* amorphous Cu₅₀Zr₅₀ with one Cu atom replaced by Sb, mean over sites: DFT (r2SCAN) (remark: not checked against measurements; a learned potential made the glass; only 2 sites gave a value; sites were chosen for an easy hop of the host's atom) binding energy to a neighbouring Cu vacancy (positive if they attract) 0.42 eV